crystal, symmetry, case, method, remark, result
Ni3Si, Pm-3m, "L12 structure, in tension along [100], other stresses relaxed", GGA-PBEsol, past the first instability in r2SCAN, tensile stress (true) at 5% extension 11.9 GPa; tensile stress (true) at 7.5% extension 17.9 GPa; tensile stress (true) at 10% extension 23.5 GPa; tensile stress (true) at 12.5% extension 28.4 GPa; tensile stress (true) at 15% extension 32.7 GPa; tensile stress (true) at 17.5% extension 36.0 GPa
tetragonal Pt2Si, I4/mmm, under [100] uniaxial tensile stress, RPBE, -, tensile stress (true) at 1% extension 1.26 GPa; tensile stress (true) at 2.5% extension 3.29 GPa; tensile stress (true) at 5% extension 6.46 GPa; tensile stress (true) at 7.5% extension 9.60 GPa; tensile stress (true) at 8.8% extension 11.0 GPa; tensile stress (true) at 10% extension 12.3 GPa
Ru, P63/mmc, "ordered alloy with Zn substituting for 1 of 16 Ru atoms, P-6m2 Ru15Zn cell, zero net charge, [0001] tensile loading, transverse and shear stresses relaxed", RPBE, -, tensile stress (true) at 1% extension 4.25 GPa; tensile stress (true) at 2.5% extension 10.2 GPa; tensile stress (true) at 5% extension 18.6 GPa; tensile stress (true) at 7.5% extension 24.5 GPa; tensile stress (true) at 10% extension 27.2 GPa; tensile stress (true) at 12.5% extension 28.0 GPa
Ga2O3, R-3c, "corundum-type structure, in tension along [10-10], other stresses relaxed", r²SCAN, -, tensile stress (true) at 12.5% extension 16.3 GPa
hexagonal Co, P63/mmc, "uniaxial tension along [0001] superimposed on a constant hydrostatic pressure of 4 GPa, other stress components relaxed, stress and strain relative to the hydrostatic state", GGA-PBEsol, past the first instability in PBEsol, tensile stress (true) at 27.5% extension 44.5 GPa; tensile stress (true) at 30% extension 44.4 GPa; tensile stress (true) at 32.5% extension 44.1 GPa; tensile stress (true) at 35% extension 43.6 GPa
Cu, Fm-3m, "ordered alloy with Hf substituting for 1 of 16 Cu atoms, neutral Cu15Hf cell of space group Im-3m, uniaxial tension along [110], other stress components relaxed", r²SCAN, -, tensile stress (true) at 1% extension 1.13 GPa; tensile stress (true) at 2.5% extension 2.46 GPa; tensile stress (true) at 3.8% extension 3.24 GPa; tensile stress (true) at 4.4% extension 3.51 GPa; tensile stress (true) at 5% extension 3.70 GPa; tensile stress (true) at 5.5% extension 3.79 GPa
BAs, F-43m, "under a constant hydrostatic pressure of 8 GPa, in tension along [100], other stresses relaxed, stress and strain counted from the hydrostatic state", r²SCAN, -, tensile stress (true) at 15% extension 41.0 GPa; tensile stress (true) at 17.5% extension 46.6 GPa; tensile stress (true) at 20% extension 51.6 GPa; tensile stress (true) at 22.5% extension 56.0 GPa; tensile stress (true) at 25% extension 59.1 GPa; tensile stress (true) at 27.5% extension 61.2 GPa
InP, F-43m, "ordered alloy with N substituting for 1 of 8 P atoms, F-43m In8P7N cell, zero net charge, [111] tensile loading, transverse and shear stresses relaxed", GGA-PBEsol, -, tensile stress (true) at 11.2% extension 10.6 GPa; tensile stress (true) at 11.6% extension 10.6 GPa
cubic ZrN, Fm-3m, under [221] uniaxial tensile stress, RPBE, -, tensile stress (true) at 1% extension 3.08 GPa; tensile stress (true) at 2.5% extension 7.61 GPa; tensile stress (true) at 5% extension 14.8 GPa; tensile stress (true) at 7.5% extension 21.4 GPa; tensile stress (true) at 10% extension 27.6 GPa; tensile stress (true) at 12.5% extension 32.9 GPa
tetragonal NbAl3, I4/mmm, "D022 structure, [001] tensile loading, all other stress components relaxed to zero", r²SCAN, past the first instability in r2SCAN, tensile stress (true) at 17.5% extension 30.5 GPa; tensile stress (true) at 20% extension 31.8 GPa; tensile stress (true) at 22.5% extension 32.5 GPa; tensile stress (true) at 25% extension 32.7 GPa; tensile stress (true) at 27.5% extension 32.4 GPa; tensile stress (true) at 30% extension 31.8 GPa
cubic AlSb, F-43m, under [111] uniaxial tensile stress, RPBE, -, tensile stress (true) at 15% extension 8.76 GPa; tensile stress (true) at 16.5% extension 8.84 GPa; tensile stress (true) at 17.5% extension 8.82 GPa; tensile stress (true) at 18.8% extension 8.62 GPa; tensile stress (true) at 20% extension 8.29 GPa
TiAl, P4/mmm, "L10 structure, in uniaxial strain normal to (001), lateral lattice held", GGA-PBEsol, -, tensile stress (true) at 1.2% extension 2.09 GPa; tensile stress (true) at 3% extension 5.05 GPa
GaN, F-43m, "in tension along [100], other stresses relaxed", RPBE, -, tensile stress (true) at 30% extension 54.7 GPa; tensile stress (true) at 32.5% extension 57.0 GPa
LiF, Fm-3m, "in tension along [111], other stresses relaxed", RPBE, -, tensile stress (true) at 15% extension 17.0 GPa
AlN, P63mc, "ordered alloy with Y substituting for 1 of 4 Al atoms, wurtzite phase, neutral Al3YN4 cell with P3m1 symmetry, Y ordered in complete (0001) layers, under uniaxial tensile stress along [0001]", RPBE, "the cell distorts with no load, and only one orientation of that was followed; a plane has slipped, so the cell is no longer wurtzite", tensile stress (true) at 13.2% extension 27.6 GPa
hexagonal Ti2AlN, P63/mmc, "Mn+1AXn (MAX) phase, pulled along [0001], remaining stress components fully relaxed", GGA-PBEsol, -, tensile stress (true) at 15% extension 27.6 GPa; tensile stress (true) at 17.5% extension 29.1 GPa; tensile stress (true) at 20% extension 29.7 GPa; tensile stress (true) at 22.5% extension 29.5 GPa; tensile stress (true) at 25% extension 28.7 GPa
cubic BaF2, Fm-3m, "fluorite lattice, pulled along [111], free to deform laterally and in shear", RPBE, -, tensile stress (true) at 12.5% extension 3.25 GPa; tensile stress (true) at 15% extension 3.18 GPa; tensile stress (true) at 17.5% extension 3.00 GPa
GaSb, F-43m, "in tension along [100], other stresses relaxed", RPBE, -, tensile stress (true) at 30% extension 10.0 GPa; tensile stress (true) at 32.5% extension 9.37 GPa
cubic PtAl2, Fm-3m, "fluorite structure, [100] tension superimposed on a constant hydrostatic tension of 2 GPa, other stress components relaxed, stress and strain relative to the hydrostatic state", GGA-PBEsol, past the first instability in r2SCAN, tensile stress (true) at 40% extension 32.3 GPa; tensile stress (true) at 42.5% extension 33.6 GPa; tensile stress (true) at 45% extension 34.5 GPa; tensile stress (true) at 47.5% extension 35.2 GPa; tensile stress (true) at 50% extension 35.7 GPa; tensile stress (true) at 52.5% extension 35.9 GPa
cubic Al3Sc, Pm-3m, "L12 structure, P = 4 GPa held constant, [111] uniaxial tension, other stresses relaxed, stress and strain zeroed at the hydrostatic state", RPBE, -, tensile stress (true) at 15% extension 16.4 GPa
GaAs, F-43m, "ordered alloy with C substituting for 1 of 8 Ga atoms, F-43m Ga7CAs8 cell, zero net charge, [111] tensile loading, transverse and shear stresses relaxed", RPBE, the structure may change to another form before the highest stress, tensile stress (true) at 18.4% extension 6.91 GPa; tensile stress (true) at 20.9% extension 6.75 GPa
HfS2, P-3m1, "1T polytype, in tension along [2-1-10], other stresses relaxed", optB88-vdW, past the first instability in r2SCAN+rVV10, tensile stress (true) at 15% extension 14.1 GPa; tensile stress (true) at 17.5% extension 15.7 GPa; tensile stress (true) at 20% extension 17.0 GPa; tensile stress (true) at 22.5% extension 18.1 GPa; tensile stress (true) at 23.8% extension 18.5 GPa; tensile stress (true) at 24.6% extension 18.6 GPa
cubic CdTe, F-43m, under [221] uniaxial tensile stress, RPBE, -, tensile stress (true) at 1% extension 0.40 GPa; tensile stress (true) at 2.5% extension 0.96 GPa; tensile stress (true) at 5% extension 1.88 GPa; tensile stress (true) at 7.5% extension 2.69 GPa; tensile stress (true) at 10% extension 3.35 GPa; tensile stress (true) at 12.5% extension 3.86 GPa